First-principles data

Task: estimate the PET-MAD-S 1.6+D3(BJ) (machine-learned potential) result for a (100)-oriented Mg2SnSiN4 surface (I-4, #82) (4.7 Å thick).
Answer: surface energy 1.9 J/m2

Q: What does rVV10 give for a (010)-oriented Sb2SSeTe surface (P21/m, #11) (8.1 Å thick) (remark: doubtful: it includes the strain energy of another functional's geometry)?
A: The surface energy is 0.4 J/m2.

Task: estimate the PET-MAD-S 1.6 (machine-learned potential) result for a (110)-oriented InGaS3 surface (C2/m, #12) (11.0 Å thick).
Answer: surface energy 0.7 J/m2

Q: What does LDA give for a (111)-oriented L12 Pd3Au surface (Pm-3m, #221) (9.1 Å thick) (remark: doubtful: it includes the strain energy of another functional's geometry)?
A: The surface energy is 1.8 J/m2.

Task: estimate the PBEsol result for a (110)-oriented Pb2Sn4Se3Te3 surface (P2/m, #10) (3.8 Å thick).
Answer: surface energy 0.5 J/m2

Q: What does rigid-ion Morse (force field) give for a (010)-oriented titanium dioxide-II surface (Pbcn, #60) (5.4 Å thick) (remark: doubtful)?
A: The surface energy is 1.2 J/m2.
Experimentally, TiO2 (rutile, P42/mnm) has a mean surface energy of 2.2 J/m² (calorimetry).

Q: What does PBEsol give for a (100)-oriented WRuN surface (P4/nmm, #129) (5.6 Å thick)?
A: The surface energy is 2.6 J/m2.

Task: estimate the PET-OMat-S (machine-learned potential) result for a (100)-oriented In3P2As surface (I-4m2, #119) (8.5 Å thick).
Answer: surface energy 0.5 J/m2

Q: What does MACE-MPA-0 (machine-learned potential) give for a (11-20)-oriented BaAg2Ga surface (R-3m, #166) (6.9 Å thick)?
A: The surface energy is 0.6 J/m2.

Task: estimate the PET-OMAD-S (machine-learned potential) result for the (001) surface of HfTa2Si6 (C222) (6.6 Å film).
Answer: surface energy 2.3 J/m2

Task: estimate the LDA result for a (110)-oriented LiSi2N3 surface (Cmc21, #36) (9.1 Å thick).
Answer: surface energy 2.0 J/m2

Q: What does PBE give for a (001)-oriented TiAu2 surface (I4/mmm, #139) (16.9 Å thick) (remark: doubtful)?
A: The surface energy is 1.7 J/m2.

Q: What does MACE-MPA-0 (machine-learned potential) give for a (10-10)-oriented Ag2Ga surface (P-62m, #189) (6.8 Å thick)?
A: The surface energy is 0.7 J/m2.

Q: What does PET-OMat-S (machine-learned potential) give for a (001)-oriented Ru2Sb2TeS surface (P21, #4) (12.0 Å thick)?
A: The surface energy is 1.4 J/m2.

Task: estimate the r2SCAN result for a (001)-oriented RuRh surface (C2/m, #12) (8.2 Å thick).
Answer: surface energy 2.7 J/m2

Task: estimate the PBEsol result for a (001)-oriented Pt2Mo-type VNi2 surface (Immm, #71) (3.8 Å thick).
Answer: surface energy 3.1 J/m2